Compound	Symmetry	System	Method	Remark	Result
NbCu2	-	(110) film, about 10 Å thick ({100} on the underlying cubic axes), with Ag for the outermost Cu	HSE	-	N(E) within ~0.2 eV of E_F 0.616 states/eV per atom
MgNbCo2	-	(110) surface slab, thickness ~9 Å, Rh replacing the outermost Co atoms	HSE	-	N(E) within ~0.2 eV of E_F 0.383 states/eV per atom
AgCuAu2Sn2	Immm	-	r²SCAN	-	N(E) within ~0.2 eV of E_F 0.315 states/eV per atom
In2Te	P-3m1	-	r²SCAN	-	N(E) within ~0.2 eV of E_F 0.282 states/eV per atom; average Fermi velocity 7.753 10⁵ m/s
MgTi4InN2 (11-20) surface	P-6m2	4.6 Å slab	r²SCAN	-	N(E) within ~0.2 eV of E_F 0.686 states/eV per atom
YPdBC	-	(100) film, about 9 Å thick (on the ordered crystal's own axes), with Cu for the outermost Pd	GGA-PBEsol	-	N(E) within ~0.2 eV of E_F 0.306 states/eV per atom
Y4Co4Ga (010) surface	C2/m	8.0 Å slab	GGA-PBEsol	-	N(E) within ~0.2 eV of E_F 0.812 states/eV per atom
H2CoO2	P-3m1	two-dimensional crystal, number of layers: 1	rev-vdW-DF2	-	N(E) within ~0.2 eV of E_F 0.857 states/eV per atom; spin polarisation near the Fermi level -99.54 %; maximum local spin moment 2.606 Bohr magnetons
ZrWSi	-	(001) surface slab, thickness: approx. 8 Å, indexing: ordered cell	r²SCAN	-	N(E) within ~0.2 eV of E_F 0.676 states/eV per atom
Co3Al4	R-3m	-	r²SCAN	-	N(E) within ~0.2 eV of E_F 0.689 states/eV per atom
Mo2RuNi	-	(100) film, about 8 Å thick ({110} on the underlying tetragonal axes), with Cu for the outermost Ni	HSE	-	N(E) within ~0.2 eV of E_F 0.570 states/eV per atom
CaMgCu (100) surface	P4/nmm	12.7 Å slab	SG4	-	N(E) within ~0.2 eV of E_F 0.609 states/eV per atom
MgTi2Nb	P4/mmm	-	r²SCAN	-	N(E) within ~0.2 eV of E_F 1.233 states/eV per atom; average Fermi velocity 2.663 10⁵ m/s
YbTl3	-	(111) film, about 8 Å thick, with Pt for the outermost Tl	GGA-PBEsol	doubtful	N(E) within ~0.2 eV of E_F 0.440 states/eV per atom
DyNiIn2	Cmcm	-	PBEsol+U	-	N(E) within ~0.2 eV of E_F 0.479 states/eV per atom; spin polarisation near the Fermi level -9.96 %; maximum local spin moment 5.023 Bohr magnetons
Zr2TaC2N (11-20) surface	P3m1	9.7 Å slab	MS-PBEl	-	N(E) within ~0.2 eV of E_F 0.346 states/eV per atom
MgIr2In	Fm-3m	(110) surface, 8.9 Å film	HSE	doubtful	N(E) within ~0.2 eV of E_F 0.398 states/eV per atom
RuNi3Cu2 (11-20) surface	P3m1	3.8 Å slab	HISS	-	N(E) within ~0.2 eV of E_F 0.281 states/eV per atom; spin polarisation near the Fermi level -3.70 %; maximum local spin moment 2.140 Bohr magnetons
Sc5In2Al	I4/mmm	(100) surface, 6.7 Å film	GGA-PBEsol	-	N(E) within ~0.2 eV of E_F 1.538 states/eV per atom
Co2Sb3 (11-20) surface	R-3c	9.6 Å slab	r²SCAN	-	N(E) within ~0.2 eV of E_F 0.620 states/eV per atom
TaAuAl	P4/nmm	(001) surface, 8.7 Å film	r²SCAN	-	N(E) within ~0.2 eV of E_F 0.411 states/eV per atom
FeCr2S4 (iron thiochromite)	C2/m	-	BEEF-vdW	-	N(E) within ~0.2 eV of E_F 0.732 states/eV per atom
LaAg3Zn2 (10-10) surface	P63/mmc	7.9 Å slab	GGA-PBEsol	doubtful: the cells may differ in a second way, such as a distortion that only some of them made, so their differences needn't come from the stated change	N(E) within ~0.2 eV of E_F 0.437 states/eV per atom
TaB2 (tantalum diboride)	I41/amd	(100)-oriented surface, 9.5 Å slab	r2SCAN+rVV10	-	N(E) within ~0.2 eV of E_F 0.217 states/eV per atom